Calculated properties

When CaAuIn₂ (#63) (r2SCAN structure, axes a < c < b) is calculated with r2SCAN + SOC, the ballistic-limit conductance per cross-sectional area, current crossing the (111) plane is 0.383 ×10¹⁵ S/m².
When CaAuAl (#62) (r2SCAN structure, axes b < a < c) is calculated with PBEsol, the ballistic-limit conductance per cross-sectional area, current crossing the (001) plane is 0.362 ×10¹⁵ S/m², the ballistic-limit conductance per cross-sectional area, current crossing the (100) plane is 0.319 ×10¹⁵ S/m², the ballistic-limit conductance per cross-sectional area, current crossing the (010) plane is 0.417 ×10¹⁵ S/m², the ballistic-limit conductance per cross-sectional area, current crossing the (110) plane is 0.401 ×10¹⁵ S/m², the ballistic-limit conductance per cross-sectional area, current crossing the (101) plane is 0.354 ×10¹⁵ S/m² and the ballistic-limit conductance per cross-sectional area, current crossing the (011) plane is 0.421 ×10¹⁵ S/m².